Li3H2F (P-3m1) by PBEsol (remark: without LO-TO splitting) -> highest zone-center phonon 1095 cm-1
RbAgH2I4 (I222) by PBEsol (remark: without LO-TO splitting) -> highest zone-center phonon 857 cm-1
MgAs$_{2}$ (I4$_{1}$22, no. 98), under an applied pressure of 3 GPa by r2SCAN (remark: without LO-TO splitting) -> highest zone-center phonon 325 cm-1
hcp Ru (P63/mmc) by PET-OMAD-S (machine-learned potential) (remark: without LO-TO splitting) -> highest zone-center phonon 254 cm-1